Computed values

At the DFT-r2SCAN level, Fe₂Co₅Sn [Pbam, orthorhombic] shows a ρ of 8.85 g/cc, an energy relative to competing phases of 168 meV/atom, a cohesive energy of 4.47 eV atom⁻¹ and a DOS at the Fermi level of 0.66 per eV per atom.

At the r2SCAN+rVV10 level, CaScBi [P4/nmm] shows a ρ of 5.74 g/cc, an energy relative to competing phases of 38 meV/atom, a cohesive energy of 3.79 eV atom⁻¹ and a DOS at the Fermi level of 0.69 per eV per atom.